DFT results

1. Rb2ZnO2 in #139: LDA conduction-band effective mass 0.53 m_e
2. KTlSeS in #46: r2SCAN (remark: doubtful) conduction-band effective mass 0.42 m_e
3. ordered AlTa0.5Nb0.5O4 in #71: r2SCAN+D3(BJ)-ATM conduction-band effective mass 0.94 m_e
4. CaSr2Sb2 in #164: PBEsol conduction-band effective mass 0.39 m_e
5. BaMgAsBr in P4/nmm: PBEsol conduction-band effective mass 0.32 m_e
6. La2Te3 in #167: MVS conduction-band effective mass 1.05 m_e
7. HfGeO4 in #65: LDA conduction-band effective mass 0.35 m_e
8. Ga2IClBr4 in P1: optB88-vdW conduction-band effective mass 0.94 m_e
9. Na3AuTe2 in R-3c: BLYP conduction-band effective mass 0.28 m_e
10. Zn2Hg4Se3S3 in P1: r2SCAN conduction-band effective mass 0.05 m_e
11. TiSn2S3Se3 in #156: HSE06+D3(BJ) conduction-band effective mass 0.68 m_e
12. LaFeF6 in Fm-3m: PBEsol (remark: doubtful) conduction-band effective mass 5.05 m_e
13. Ba2InPO6 in #225: OFR2 conduction-band effective mass 0.18 m_e
14. Ca3SeC3 in P-6m2: GLLB-SC (remark: doubtful) conduction-band effective mass 1.25 m_e
15. Mg4S2SeTe in Cm: PBEsol (remark: doubtful) conduction-band effective mass 0.29 m_e
16. Sn2TeS6 in #162: rVV10 conduction-band effective mass 0.51 m_e
17. Ba2MgBi2 in Cmc21: r2SCAN conduction-band effective mass 0.13 m_e
18. ordered LiNaSe0.5Te0.5 in #99: r2SCAN conduction-band effective mass 0.27 m_e
19. ordered Cd0.5Hg0.5S0.5Se0.5 in #156: HISS conduction-band effective mass 0.10 m_e
20. Mg5SSe4 in R3m: optB88-vdW conduction-band effective mass 0.21 m_e
21. Al4B2N4AsP in #8: r2SCAN conduction-band effective mass 0.32 m_e
22. CAsO3 in R-3m: r2SCAN+D3(BJ) conduction-band effective mass 0.31 m_e
23. ordered BaSi0.5Ge0.5Se3 in #5: TM conduction-band effective mass 0.46 m_e
24. CdZrO3 in #62: LDA conduction-band effective mass 0.36 m_e
25. CaSn2Se3 in #71: r2SCAN+D3(BJ) conduction-band effective mass 0.18 m_e
26. AuTaO3 in #167: N12 conduction-band effective mass 0.44 m_e
27. SrGeN2 in #122: r2SCAN conduction-band effective mass 0.30 m_e
28. Cu3PO4 in P-3m1: r2SCAN conduction-band effective mass 0.82 m_e
29. RbKNaP in #186: r2SCAN conduction-band effective mass 0.17 m_e
30. Cs2N3Br in #127: r2SCAN conduction-band effective mass 0.71 m_e
31. LiCdAlS3 in #8: PBEsol conduction-band effective mass 0.27 m_e
32. MgZn4Se3Te2 in R3m: LDA conduction-band effective mass 0.08 m_e